Calculated properties

We ran DFT-LDA on Cs3RbCd2Sn2Te8 (space group P222) (remark: doubtful: it includes the strain energy of another functional's geometry) and found that its ΔE_mix vs. I-42m Rb2CdSnTe4 and I-42m Cs2CdSnTe4 is 2.019 meV atom⁻¹.
We ran optB86b-vdW on CsRb3Cd2Sn2Te8 (space group P222) (remark: doubtful: it includes the strain energy of another functional's geometry) and found that its ΔE_mix vs. I-42m Rb2CdSnTe4 and I-42m Cs2CdSnTe4 is 1.951 meV atom⁻¹.